Q: What does PBE0 give for α-cristobalite silicon dioxide (space group P4_12_12)?
A: The computed band gap is 8.14 eV.
When SiO2 (quartz, P3121) is measured, the band gap is 9.0 eV (approximate).